Calculated properties

formula & case & theory & remark & result \\
\hline
aqueous cleavage of the Ti-N bond of Ti(OH)3-NHTi(OH)3 (a cluster model of the oxidised surface of a nitride of Ti) by HF2⁻ with NH4⁺ & via initial addition of the incoming ligand to the metal, 1 M etchant as a preformed complex, 3 added explicit waters & ωB97M-V/SMD//B3LYP-D4 & this method missed its lab check; no saddle was found, so a constrained structure stands in for it; includes the metal's uptake of water; the metal may hold too few waters; forms with a further bridge, which can be much lower, were left out & electronic energy of the third transition state (Ti–N bond breaking) with respect to the separated reactants -146.6 kJ/mol \\
attack of the HO$_{2}$⁻ anion on the Si-N bond of the silicon nitride model cluster Si(NHSiH$_{3}$)$_{2}$(OH)-NHSiH$_{3}$ in aqueous solution, cleaving it with the O-O bond of the anion preserved & 3 added explicit waters, c(etchant) = 1 mol/L, along the associative path & ωB97M-V/SMD//B3LYP-D4 & this method missed its lab check & electronic energy of the third transition state (Si–N bond breaking) with respect to the separated reactants -32.9 kJ/mol; electronic energy of the product complex relative to the isolated reactants -78.1 kJ/mol \\
Si–N bond cleavage in Si(CH$_{3}$)$_{2}$(NH$_{2}$)-NHSiH$_{3}$ (SiCN cluster model) by HF with H$_{3}$PO$_{4}$ in aqueous solution & 1 M pre-complexed etchant, +3 explicit H2O, associative route & ωB97M-V/SMD//B3LYP-D4 & this method missed its lab check; the vibrations don't confirm a saddle & electronic energy of the third transition state (Si–N bond breaking) with respect to the separated reactants -108.3 kJ/mol \\